Computed values

The reaction O-H* + MoCl5 → O-MoCl4* + HCl at a full inhibitor layer of butylphosphonic acid (bound by BuPO3H2 + OH* → PC4H10O3* + H2O; 3.4 per nm²), less one molecule per cell, on a-SiO₂ slab with 4.1 surface OH per nm² (1.45 nm² slab cell, gas phase at 10 Pa) was studied in transition-state theory on optB88-vdW//r2SCAN+rVV10 (remark: not checked against measurements; from a constrained structure, not a true saddle; one patch of a glass that a learned potential made; the separated products may be too high; the slab has a lower form; with estimated vibrations), where its log10 of the net turnover frequency in s⁻¹ at 250 °C, neglecting competing reactions equals -5.6, its log10 of the net turnover frequency in s⁻¹ at 400 °C, neglecting competing reactions equals -1.7 and its log10 of the net turnover frequency in s⁻¹ at 550 °C, neglecting competing reactions equals -1.2.
An O atom (bonded to 3 In and 1 Zn; 2.73 Å from the defect) at interstitial H (charge -1; as H on metal; nearest metals In at 1.8 Å, In at 1.9 Å, In at 2.6 Å, Zn at 3.2 Å and In at 3.6 Å) in melt-quenched amorphous InGaZnO₄ (quench rate 270 K/ps) was studied in r²SCAN (remark: not checked against measurements; a learned potential made the glass; usually not the lowest form at this charge; without the cell's charged background, about 0.2 eV higher per unit of positive charge; with the core hole its sign may differ), where its initial-state O 1s core-level binding energy shift relative to the O average in the defect-free film equals 0.84 eV and its initial-state O 1s core-level binding energy shift relative to the same atom in the defect-free structure equals -0.02 eV.
a 6-atom Ru cluster on Si(111), with one CH3 on each top Si atom (lowest form found, unreacted with the surface) was studied in HSE06+D3(BJ)//r2SCAN+rVV10 (remark: the same calculation in r2SCAN+rVV10 missed its lab check; the program warned about an electronic state), where its cohesive energy per atom of the adsorbed cluster, including its bonding to the surface, vs. free atoms (positive = bound) equals 2.79 eV.
CH₃OH(a) → CH₃O(a) + H(a) on the Ru(10-15) facet was studied in rev-vdW-DF2 (remark: this method missed its lab check), where its intrinsic activation energy of the surface step, from the adsorbed reactant equals 0.40 eV and its E_TS relative to the gas-phase reactant equals -0.62 eV.
the reaction Mo(PhMe)2* → Mo(PhMe)* + PhMe* on Mo(110) was studied in harmonic transition-state theory on rev-vdW-DF2 (remark: this method missed its lab check on barriers; the path may rise further; only an estimate, as no saddle converged), where its lg(k_fwd/s⁻¹) at 200 °C equals 0.2, its lg(k_fwd/s⁻¹) at 300 °C equals 2.2, its lg(k_fwd/s⁻¹) at 400 °C equals 3.6, its base-10 logarithm of the per-site reverse rate constant in s⁻¹ at 300 °C and unit coverages equals -26.7 and its reactive sticking coefficient at 300 °C (log10) equals 0.0.
SiF4 adsorbed on hydroxylated monoclinic HfO2(-111), with 2.3 terminal OH, 2.3 bridging OH and 2.3 H2O per nm² (coverage 0.76 per nm², intact) was studied in r2SCAN+rVV10 (remark: not checked against measurements; a bond of the surface opens), where its adsorption energy (negative if bound) equals -2.02 eV.
One He atom in amorphous Al2O3 (at one cell's bottleneck, in a ring of 5 Al and 5 O atoms, centred 1.76 Å from the nearest atom of the undisturbed glass, closest contact He to Al 1.86 Å) was studied in r2SCAN+rVV10 (remark: not checked against measurements; a learned potential made the glass), where its overall permeation barrier along the optimal minimum-energy path (MEP) through the glass, referenced to the isolated gas species equals 1.36 eV, its overall diffusion barrier along the optimal minimum-energy path (MEP) through the glass, referenced to the lowest-energy site equals 1.27 eV and its zero-point vibrational energy correction to the permeation barrier height equals 0.08 eV.
An N atom (bonded to 2 C and Si, and to Si of the surface; one of 2 alike) of intact adsorbed SiMe2(NMe2)2 on bare CoSi2(111), ending in a Si-Co-Si trilayer (coverage 0.91 per nm²) was studied in PBEsol ΔSCF on r2SCAN+rVV10 geometries (remark: not checked against measurements), where its ΔBE(N 1s) vs. N bonded to 2 C and Si in Me2Si(NMe2)2(g) after adding Φ of the adsorbate-free surface equals 1.58 eV.